Computed values

tetragonal BaSr3F4Cl4 (I4mm) by SevenNet-l3i5 (machine-learned potential) -> ΔHf -3.29 eV per atom
monoclinic LuTaO4 (lutetium tantalate) (P2/c) by DFT-PBEsol (remark: doubtful: it includes the strain energy of another functional's geometry) -> ΔHf -3.35 eV per atom
rhombohedral SiGe (R-3m) by SevenNet-0 (machine-learned potential) -> ΔHf -0.02 eV per atom
baddeleyite-type TaNO by LAK (remark: doubtful: it includes the strain energy of another functional's geometry) -> ΔHf -2.21 eV per atom
tetragonal ZnAlGaSe4 (I-4) by DFT-PBEsol -> ΔHf -0.70 eV per atom
orthorhombic InTe (indium monotelluride) (Pnnm) by PBEsol+D3(BJ) (remark: doubtful: it includes the strain energy of another functional's geometry) -> ΔHf -0.16 eV per atom; vs lab value: InTe (I4/mcm): formation enthalpy -17.2 kcal/mol (298 K)
rhombohedral SnBiSbSe4 (R3m), 2D sheet, 1 layer by rVV10 -> ΔHf -0.31 eV per atom
Ga2NAs (R3m) by DFT-PBEsol -> ΔHf -0.09 eV per atom
cubic Mn8Ru4SiGe3 (P-43m) by DFT-PBEsol (remark: doubtful) -> ΔHf -0.24 eV per atom
monoclinic InGaO3 by DFT-PBEsol -> ΔHf -1.77 eV per atom
InTaO4 (Cmcm) by DFT-PBEsol -> ΔHf -2.25 eV per atom
tetragonal Ba2SnPbO6 (I4/m) by DFT-PBEsol -> ΔHf -2.04 eV per atom
monoclinic SnGeS4 (P2/m), 2D sheet, 1 layer by PET-OMat-S (machine-learned potential) (remark: doubtful: it includes the strain energy of another functional's geometry) -> ΔHf -0.28 eV per atom
orthorhombic Ti2NbCN2 (Immm) by DFT-PBEsol -> ΔHf -1.45 eV per atom
monoclinic ScBiSb2Te6 (Pm) by DFT (LDA) -> ΔHf -0.41 eV per atom
Ga3AsBi2 (Imm2) by DFT-PBEsol -> ΔHf -0.06 eV per atom